Formula  Space group  System  Theory  Remark  Result
ordered FeTe0.5Se0.5S  Pm  at 4 GPa  HSE06  doubtful  calculated band gap 0.39 eV
V$_{3}$GaC  Cmcm, orthorhombic  pressurized to 6 GPa  TM  -  volume 11.6 Å³/atom
Ba$_{2}$CdPBi  Cmc2$_{1}$, orthorhombic  -  PBEsol  -  density 6.261 g/cm³; mean distance to the nearest neighbour 2.998 Å; lattice constant a 4.698 Å; lattice constant b 18.59 Å; lattice constant c 7.617 Å; mean distance from the Ba site to its first shell of neighbours 3.547 Å
In$_{4}$BNP$_{4}$  R3m, rhombohedral  -  r²SCAN  -  volume 20.7 Å³/atom
V2AlO6  C2/m  -  optB88-vdW  -  magnetic moment 0.11 μB/atom
VMoSiC$_{3}$  P3m1, trigonal  -  SCAN  -  volume 11.4 Å³/atom
NbFe$_{6}$Ge$_{4}$Si$_{2}$  P6/mmm, hexagonal  -  PET-OMat-S (machine-learned potential)  -  bulk modulus 144 GPa
CuAgAl$_{2}$S$_{2}$Te$_{2}$  C2, monoclinic  P1 chemical order, 50% hetero-pairs  PBEsol+D3(BJ)  doubtful: it includes the strain energy of another functional's geometry  energy relative to the P1 order with 67% unlike pairs 23.35 meV/atom
SrLa2Se2F4  I4/mmm  -  PBEsol  -  lowest optical phonon at the zone centre (negative if imaginary) 66.42 cm⁻¹
Ti$_{2}$Nb$_{2}$Cu$_{3}$  P3m1, trigonal  -  PET-MAD-S 1.6 (machine-learned potential)  -  shear modulus (Hill average) 73.38 GPa; Young's modulus (Hill average) 188.9 GPa; elastic constant C11 255.2 GPa; elastic constant C12 106.6 GPa; elastic constant C13 86.53 GPa; elastic constant C33 262.5 GPa
CdCu$_{2}$O$_{3}$  Cmmm, orthorhombic  -  MACE-MPA-0 (machine-learned potential)  -  lowest optical phonon at the zone centre (negative if imaginary) -157.3 cm⁻¹
YZr$_{2}$Ge$_{4}$  Immm, orthorhombic  -  r²SCAN  -  density 6.594 g/cm³; mean distance to the nearest neighbour 2.716 Å; lattice constant a 3.799 Å; lattice constant b 3.978 Å; lattice constant c 18.72 Å; mean distance from the Zr site to its 7 nearest neighbours 2.807 Å